DFT results

- Fm-3m Mg2Ge (110) deposited on R3c ZnSnO3 (11-20): r2SCAN+rVV10 work of separation 2.50 J/m2, shortest distance across the interface 1.92 Å, interface dipole -1.19 eV
- P2_13 RuSi (110)/Pbam PbZrO3 (100) interface: r2SCAN+rVV10 with HSE06 band edges band offset VBM(RuSi) − VBM(PbZrO3) 1.26 eV, band offset CBM(RuSi) − CBM(PbZrO3) -1.58 eV
- W (111)/1L-GaSe contact: r2SCAN+rVV10 (remark: the sheet didn't stay whole) W_ad (unrelaxed) 3.806 J/m2, vertical separation d_z at the interface 1.811 Å, contact work function 4.239 eV, vacuum level shift on adding the 2D layer 0.737 eV
- S_Si substitutional impurity at the NiSi(001)∥Si(001) interface, incorporated dose: 1.12x10^14 at/cm2: DFT-r2SCAN (remark: a nearly equal site gives another shift; an idealized interface; this method failed its lab check) Φ_Bn 0.40 eV, Schottky barrier height for holes 0.38 eV
- Fm-3m Ir (100) deposited on Fm-3m LiF (100): r2SCAN+rVV10 (remark: this method failed a lab check: work of separation) work of separation 0.60 J/m2
- C2/m CuAl (11-2) deposited on Pnma FeB (110): r2SCAN+rVV10 work of separation 3.30 J/m2, shortest distance across the interface 2.06 Å, ΔΦ (CuAl relative to FeB) -0.40 eV
- 2D heterostructure W0.25Mo0.75Te2/MgAl2Se4: r2SCAN+rVV10 E_b 13.96 meV/Å², interfacial distance 3.781 Å, interface dipole 0.094 eV
- P4/nmm SnO (001)/P2_1/m TiS3 (001) interface: r2SCAN+rVV10 with HSE06 band edges band offset VBM(SnO) − VBM(TiS3) 0.51 eV, band offset CBM(SnO) − CBM(TiS3) -0.33 eV
- TaAl3/6H-SiC (0001) stack: r2SCAN with HSE06 band edges (remark: this method failed its lab check) n-type SBH 1.23 eV, p-type SBH 1.68 eV
- C2/m NbAs2 (001) deposited on P-3m1 MgBe2N2 (10-11): r2SCAN+rVV10 shortest distance across the interface 2.44 Å, interface dipole 1.26 eV
- Ccce AuSn4 (001) deposited on P4/nmm InBi (001): r2SCAN+rVV10 work of separation 0.50 J/m2, shortest distance across the interface 2.95 Å, ΔΦ (AuSn4 relative to InBi) -0.14 eV
- Pm-3m SmRh (110) deposited on F-43m BeS (110): r2SCAN+rVV10 shortest distance across the interface 2.46 Å, interface dipole -0.60 eV
- P6_3/mmc Os (10-10) deposited on P6_3mc CdSe (10-10): r2SCAN+rVV10 with HSE06 band edges (remark: this method failed a lab check: a barrier's change between two metals on one substrate) n-type SBH -0.26 eV, p-type SBH 1.72 eV
- substitutional As on the Si site at the Ti5Si3(0001)/Si(111) interface, incorporated dose: 1.95x10^14 at/cm2: DFT-HSE06 (remark: another sort of site lies lower; an idealized interface; the same calculation in r2SCAN failed its lab check) dopant-induced shift of the electron Schottky barrier -0.03 eV
- LaSi/Si (001) stack, with segregated Ba: r2SCAN with HSE06 band edges (remark: this method failed its lab check) n-type SBH 0.25 eV, p-type SBH 0.86 eV
- P4_2/mnm SnO2 (100)/F-43m CdTe (110) interface: r2SCAN+rVV10 with HSE06 band edges band offset VBM(SnO2) − VBM(CdTe) -2.52 eV, band offset CBM(SnO2) − CBM(CdTe) -0.96 eV
- Rh (111) bonded to ζ-Fe2N-type Mo2C (101): r2SCAN+rVV10 film–substrate separation 1.88 Å
- I4/mcm CoSn2(101) on R-3 In6WO12(12-3-1): r2SCAN+rVV10 with HSE06 band edges (remark: this method failed a lab check: a barrier's change between two metals on one substrate) n-type SBH 0.46 eV, p-type SBH 3.26 eV
- Be (0001) bonded to aluminium diboride-type MgB2 (10−11): r2SCAN+rVV10 work of separation 2.55 J/m2, min(W_sep, 2γ_metal) 2.55 J/m2, Young contact angle θ_Y 74 deg, film–substrate separation 1.56 Å
- Pm-3m TbMg (100) deposited on C2/m Sc2Si2O7 (110): r2SCAN+rVV10 with HSE06 band edges (remark: this method failed a lab check: a barrier's change between two metals on one substrate; 4f levels left out) n-type SBH 0.70 eV, p-type SBH 5.68 eV
- Fddd TiSi2(111) on I41/a HfGeO4(103): r2SCAN+rVV10 with HSE06 band edges (remark: this method failed a lab check: a barrier's change between two metals on one substrate) n-type SBH 1.71 eV, p-type SBH 4.54 eV
- I4/mcm CuAl2(211) on Cmcm SnSe(010): r2SCAN+rVV10 with HSE06 band edges (remark: this method failed a lab check: a barrier's change between two metals on one substrate) n-type SBH 0.01 eV, p-type SBH 0.48 eV
- Er3Si5/InP (110) stack: r2SCAN with HSE06 band edges (remark: this method failed a lab check: a barrier's change between two contacts on one III–V crystal; this method failed a lab check: a barrier's change between two nitrides or other such compounds on Si or Ge; 4f levels left out) n-type SBH 0.42 eV, p-type SBH 0.92 eV
- P6/mmm Li3N (10-10) deposited on R-3m RbLuS2 (10-14): r2SCAN+rVV10 work of separation 0.71 J/m2, shortest distance across the interface 2.18 Å, interface dipole -0.80 eV
- Pm-3m NiAl (110) deposited on P-4m2 HgCdTe2 (100) [zincblende (110)]: r2SCAN+rVV10 with HSE06 band edges (remark: this method failed a lab check: a barrier's change between two metals on one substrate) n-type SBH -0.47 eV, p-type SBH 0.91 eV
- W (110) bonded to anti-CdI2-type Nb2C (01−11): r2SCAN+rVV10 work of separation 4.87 J/m2, min(W_sep, 2γ_metal) 4.87 J/m2, Young contact angle θ_Y 76 deg, film–substrate separation 1.84 Å
- amorphous Nb0.7Y0.3O1.34N0.57/Si gate stack: dielectric-dependent PBE0 (remark: a learned potential made the glass; this method failed its lab check) calculated E_g (insulator) 3.672 eV
- I4/mcm Mo5Si3 (110) deposited on P4_2/mnm TiO2 (100): r2SCAN+rVV10 shortest distance across the interface 1.98 Å, interface dipole -0.93 eV
- SiO2/Si(001) graded interface with Ga substituted for Si, incorporated dose: 1.69x10^14 at/cm2: DFT-HSE06 (remark: energies inside the insulator are largely the cost of charging the slab; an idealized interface; this method failed its lab check) energy on the substitutional site in the interior of Si relative to the main interface site 0.13 eV, E(Si site, 3rd atomic layer of Si) − E(main interface site) 0.00 eV
- Fm-3m LaP (100)/Fm-3m Na2Te (111) interface: r2SCAN+rVV10 with HSE06 band edges band offset VBM(LaP) − VBM(Na2Te) 1.06 eV, band offset CBM(LaP) − CBM(Na2Te) -1.58 eV
- R-3c Al2O3 (0001) deposited on P-6m2 WN (0001): r2SCAN+rVV10 (remark: this method missed its lab check) out-of-plane electronic dielectric constant of the film 3.09
- Pm-3m YAg (110) deposited on Ia-3 Gd2O3 (110): r2SCAN+rVV10 with HSE06 band edges (remark: this method failed a lab check: a barrier's change between two metals on one substrate; 4f levels left out) n-type SBH 0.84 eV, p-type SBH 4.55 eV